Cl–Si(100)(2×1) with one Si–Cl bond per dimer atom, I atom (bonded to Si of the surface) of reacted TiI4 (split into ClI3Ti (with Cl from the slab, with no bond to the surface) and I (on Si)), adsorbed at an areal density of 0.85/nm² by r²SCAN on r²SCAN+rVV10 geometries (remark: other products may be lower) => atoms-in-molecules (AIM) charge on I in the ground state -0.47 e, q_Bader(I) with the core hole (hole charge included) 0.10 e, change in adsorbate Bader electron population from the ground state to the core-hole state (overestimates electron transfer) 0.33